Computed values

compound & symmetry & system & functional & remark & result \\
\hline
interstitial Li in amorphous In$_{2}$O$_{3}$ & - & E$_{F}$ = E$_{g}$/2 above the VBM & r²SCAN & not checked against measurements; a learned potential made the glass & thermodynamically stable charge state 1 e \\
gallium nitride & P6$_{3}$mc & N-site P at an a-type TED, Burgers vector 1/3⟨11-20⟩, line along [0001], glide plane (1-100), core structure: 5/7 ring, one defect per 10.4 Å of line & HSE06 on r2SCAN geometries & not checked against measurements & most stable charge state at the dislocation core with the Fermi level 51% of the way up the gap 1 e; ground-state charge of the defect in bulk material away from the dislocation, Fermi level 51% of the gap above the valence band edge 0.00 e; charge transition level ε(+1/0) at the dislocation core, relative to the bulk VBM 1.79 eV; charge transition level ε(+1/0) in the bulk, relative to the VBM 0.04 eV \\
an extra K atom in amorphous Ga2O3 & - & Fermi level at mid-gap & r2SCAN+rVV10 on r2SCAN geometries & not checked against measurements; a learned potential made the glass & thermodynamically stable charge state 1 e \\
interstitial Al in amorphous Ta$_{2}$O$_{5}$ & - & E$_{F}$ = E$_{g}$/2 above the VBM & HSE06 on r2SCAN geometries & not checked against measurements; a learned potential made the glass & thermodynamically stable charge state 3 e \\